## LiF [Fm-3m], cleavage on the (111) plane, cut between atomic planes 1.15 Å apart, with Li outermost on one side and F on the other
r2SCAN results
remark: not checked against measurements
peak traction (in rigid separation): 47.5 GPa
opening at the peak traction: 1.05 Å